First-principles data

Crystal & Space group & Case & Theory & DFT (r2SCAN+rVV10) work of adhesion to the silver (001) surface [J m-2] & r2SCAN+rVV10 wetting ratio with Ag(001) & Interfacial energy γ with the silver (001) surface calculated using r2SCAN+rVV10 [J m-2] \\
\hline
Ge2Si2O7 & C2/c & partner: Ag(001) & r2SCAN+rVV10 & 1.85 & 0.72 & 0.86 \\